Formula  System  Theory  Remark  Result
gaseous MoOCl(NEtMe)  name: chloro(ethylmethylamido)oxomolybdenum  binary-encounter-Bethe (BEB) theory on Hartree-Fock orbitals with an ωB97M-V threshold  not checked against measurements; its ionization threshold is unsure; Hartree-Fock's electronic state may differ from DFT's; a ground state's spin is unsure  total electron-impact ionization cross section at 50 eV 16.7 Å²; total electron-impact ionization cross section at 70 eV 18.0 Å²; total electron-impact ionization cross section at 100 eV 17.8 Å²; total electron-impact ionization cross section at 200 eV 14.5 Å²; total electron-impact ionization cross section at 500 eV 8.64 Å²; total electron-impact ionization cross section at 1000 eV 5.28 Å²
amorphous In-Ga oxide (In:Ga = 1:1)  In atom (bonded to 5 O; to 6 O without the defect; 2.03 Å from the defect) at an O vacancy (charge 0; the missing O was bonded to 2 In and 1 Ga; nearest metals Ga at 1.7 Å, In at 1.9 Å, In at 2.0 Å, Ga at 3.7 Å and In at 3.7 Å)  r²SCAN  not checked against measurements; a learned potential made the glass; the structure isn't a minimum in HSE06; with the core hole its sign may differ  initial-state In 1s binding-energy shift (relative to its element's mean in the defect-free film) 0.07 eV; initial-state In 1s binding-energy shift (relative to the same atom without the defect) 0.57 eV